DFT results

r2SCAN run on CuHfSi (P4/nmm) finished: ρ × λ (worst axis) = 13.7 ×10⁻¹⁶ Ω m²
r2SCAN run on YScRh2Ga4 (Amm2) finished: ρ × λ (worst axis) = 14.5 ×10⁻¹⁶ Ω m²